DFT results

1. gaseous Os(OH)3, name: trihydroxoosmium: ωB97X-D3(BJ) shortest centre–ligand Os–O bond distance 1.837 Å, maximum centre-to-ligand Os–O distance 1.854 Å, O-Os-O bond angle (min.) 114 deg, maximum O-Os-O angle 124 deg
2. bare Ru(0001), reaction [C6H15O3Si]* + HfI4 → I* + [C6H15O3Si]HfI3* at a full inhibitor layer of trimethoxy(propyl)silane (bound by Si(nPr)(OMe)3 → SiC6H15O3* + ½ H2; 1.9 per nm²), 1.57 nm² cell: rev-vdW-DF2//r²SCAN+rVV10 (remark: not checked against measurements; the top may be a constrained point on the way into the layer) transition-state energy referenced to the reactants at infinite separation -0.42 eV
3. interstitial O at the metastable form of the coincidence interface of RuAl(110) with O-terminated α-quartz SiO2(0001), one solute atom per 1.26 nm², matched at 10:6 surface cells, rotated by 0°, SiO2 strained by 1.1% and -1%: r²SCAN (remark: not checked against measurements; an idealized interface, with no sites tried inside the SiO2; the partner has distorted; the clean interface may be only metastable; may not be fully relaxed; the host has moments that may be an artifact; the interface was relaxed in a higher electronic state) segregation energy of the most favorable segregation site, with respect to an interstitial site in bulk RuAl (negative for binding) -2.76 eV
4. amorphous In-Ga-Zn oxide (In:Ga:Zn = 1:3:6), O atom (bonded to 1 Ga and 2 Zn; 2.64 Å from the defect) at interstitial H (charge +1; as a hydroxyl; nearest metals Zn at 2.4 Å, Zn at 2.5 Å, Zn at 2.7 Å, Ga at 2.9 Å and In at 2.9 Å): r²SCAN (remark: such values missed their lab check; a learned potential made the glass; the sign means little, as η is near 1) NQCC C_Q for ¹⁷O 2.95 MHz, quadrupole asymmetry parameter η 0.92
5. pristine W(110), tricarbonyl(cycloheptatriene)molybdenum adsorbed on a full inhibitor layer of bis(dimethylamino)dimethylsilane (bound by SiMe2(NMe2)2 → SiC4H12N* + C2H6N*; 1.3 per nm²), 1.48 nm² cell, gas at 10 Pa: transition-state theory on optB88-vdW//r²SCAN+rVV10 (remark: not checked against measurements; it binds more strongly between the inhibitors; with estimated vibrations) lg θ_eq for molecular adsorption at 250 °C, with no reactions considered -7.8
6. a-InGaZnO4 model prepared by cooling at 270 K/ps, O atom (bonded to 2 In and 1 Ga at 1.84 to 2.13 Å), defect-free, quenched sample 8: HSE06 on r²SCAN geometries (remark: such values missed their lab check; a learned potential made the glass) NQCC C_Q for ¹⁷O 5.34 MHz
7. one Si atom in Rh(100) (substitutional site, top surface layer): BEEF-vdW on rescaled rev-vdW-DF2 geometries (remark: the same calculation in rev-vdW-DF2 missed its lab check on pure metals) ΔE_sub (Si from Si(s), Rh to Rh(s)) -1.64 eV, segregation energy relative to the equivalent site 3.7 Å below the surface (negative if this site is favored) -0.55 eV
8. amorphous SiO2 with 4.1×10¹⁴ OH/cm², inhibitor layer of dichlorodimethylsilane (bound by SiMe2Cl2 + H* → SiC2H6Cl* + HCl), 1.45 nm² cell: optB88-vdW//r²SCAN+rVV10 (remark: r2SCAN+rVV10 missed its lab check on layers' densities and losses; one patch of a glass that a learned potential made; the slab has a lower form; this layer may not form) saturation coverage, until sites run out or further molecules gain over 0.7 eV less than the first 2.8 molecules per nm²
9. F-atom loss on electron ionization of gaseous AlFBr (products: AlBr⁺ + F + 2 e⁻): PBE0-D3(BJ)//ωB97X-D3(BJ) (remark: not checked against measurements) thermochemical threshold at 0 K 13.56 eV
10. (001) surface of CuCl2, reaction Cu* + 2 Cl* + 2 HCOOH(g) → Cu vacancy + Cu(HCOO)2(g) + 2 HCl(g) at a top Cu atom (originally bonded to 4 Cl), 1.67 nm² cell: rev-vdW-DF2//r²SCAN+rVV10 (remark: r2SCAN+rVV10 missed its lab check on which materials etch; a lower magnetic state may exist; its electronic state is in doubt) overall energy of reaction per atom etched 3.21 eV
11. S-doped GaAs (F-43m, 3.4×10²⁰ cm⁻³, 1.56% of As sites substituted), periodic array of neutral dopants, at the undoped r2SCAN lattice, no spin-orbit coupling: TASK on r²SCAN geometries (remark: the same calculation in HSE06 missed its lab check; the sampled k-points may miss some valleys) electron effective mass from the plasma frequency 0.190 m0, bare free-carrier plasmon energy 1.58 eV
12. hcp Co (#194), substitutional P dopant (PCo): RPBE solute local moment 0.0 Bohr magnetons, difference in total spin moment between the defective and perfect supercells, M(defect) − M(perfect) -2.4 Bohr magnetons